DFT results

crystal & symmetry & theory & G [GPa] & elastic modulus [GPa] & Poisson's ratio & mass per unit volume [g/cm^3] & bulk modulus B [GPa] & universal elastic anisotropy index \\
\hline
Sc2Mn3Ru & C2/m & r2SCAN meta-GGA & 53.3 & 135 & 0.27 & 6.03 & 95.3 & 0.48 \\
Nb5In2 & C2/m & r2SCAN meta-GGA & 54.3 & 145 & 0.34 & 8.66 & 151 & 0.98 \\